* As3 Cl2 Cs1 O4 (P1): r2SCANh calculated lowest direct bandgap 4.84 eV, volumetric mass density 3.51 g cm⁻³, energy relative to the most stable decomposition products 35 meV atom⁻¹
* Br1 F2 K1 (P4/mmm): PBEsol, harmonic PBEsol frequency of the lowest zone-center optical mode (imaginary given as negative) -4 cm-1, ω_max(Γ) (PBEsol, no NAC) 480 cm-1, PBEsol-calculated frequency of the lowest-lying cell-doubling phonon (negative for an unstable mode) -38 cm-1, PBEsol frequency of the most unstable phonon mode (negative, or 0 if no mode is unstable) -38 cm-1, maximum phonon frequency (PBEsol) 531 cm-1
* neodymium iron copper germanide NdFeCuGe₂ (I-4m2): r2SCAN (remark: 4f moments left out) largest atom-resolved magnetic moment 2.59 μ_B, magnetization 0.00 T, magnitude of the spin polarization at the Fermi level 0.0 %, ferromagnetic stabilization energy relative to the lowest competing magnetic order -84.2 meV per magnetic atom
* WICl2 (C2): r2SCAN+U+rVV10 magnetic moment per atom 0.0 μB per atom
* manganese iron fluoride MnFeF₆ (C2/c): r2SCAN+U largest atom-resolved magnetic moment 4.04 μ_B, magnetization 0.00 T, ferromagnetic stabilization energy relative to the lowest competing magnetic order -46 meV per magnetic atom
* TiTaB3 (Cmcm): PBE rigidity modulus 231.5 GPa, E-modulus 540 GPa
* barium lutetium oxide Ba₃Lu₂O₆ (Pmmn): r2SCAN heat of formation -3.2 eV per atom
* calcium lutetium palladium germanide CaLuPd₆Ge (P2₁/m): PBEsol magnetic moment per atom 0.0 μB per atom
* potassium copper zinc hydride KCu₂ZnH₅ (I4/mcm): r2SCAN volumetric mass density 3.84 g cm⁻³, energy relative to the most stable decomposition products 268 meV atom⁻¹, cohesive energy of the solid 2.30 eV per atom
* lithium lutetium iridium antimonide LiLuIrSb (F-43m): PBE heat of formation -0.7 eV per atom
* NaBaPO4 (P3m1): PBE volume per atom 15 Å³/atom
* In1 Sc1 Se1 Te1 (R3m): r2SCAN+rVV10 volumetric mass density 5.51 g cm⁻³, energy relative to the most stable decomposition products 73 meV atom⁻¹, cohesive energy of the solid 4.18 eV per atom, electronic DOS g(EF) 0.03 per eV per atom
* La3Pr2Au4 (P63/mcm): r2SCAN volume per atom 29 Å³/atom
* scandium beryllium silicide Sc₂BeSi₂ (P4/mbm): PBE magnetic moment per atom 0.0 μB per atom
* titanium niobium carbide TiNbC (P3m1): r2SCAN volume per atom 14 Å³/atom
* H6 Ni1 O6 Sn1 (R3): r2SCAN+U+rVV10 volumetric mass density 4.10 g cm⁻³, energy relative to the most stable decomposition products 13 meV atom⁻¹